bare Si0.5Ge0.5(100) in the p(2×2) buckled-dimer reconstruction, Zn atom (bonded to 2 C, and to Ge of the surface) of intact adsorbed ZnEt2, at a coverage of 0.82/nm² by r2SCAN+rVV10 (remark: one random arrangement of the alloy; at best metastable, as a reacted form is lower) → bond length Zn-C 1.95 Å, bond length Zn-Ge (to the surface) 2.79 Å, height above the adsorbate-free surface's top heavy atom 1.5 Å